monoclinic ZrHf4Se10 (C2/m, #12), 2D sheet, 1 ML
functional: LDA
computed minimum direct band gap: 1.142 eV

monoclinic FeTa2O6 (iron(II) tantalate) (C2/m, #12), (010) slab, 5.6 Å slab
functional: HSE06
ionization potential (IP): 4.9 eV